MoV3C4 (Pmm2)
functional: PET-OMat-S (machine-learned potential)
volume: 11.8 A^3/atom